According to PBEsol, substitutional Si on the P site (Si_P) (site 4 of 6) in Ga5Al3P6As2 (space group Cm) (1 in 12) has a substitution energy of 1.72 eV.
At the PBEsol+DMFT level, a neutral In-on-Cr antisite in AuInCr4S8 (space group F-43m) (28-atom cell) shows a largest lasting moment of a d shell in the paramagnet of 3.114 μB and a largest instantaneous moment of a d shell of 3.319 μB.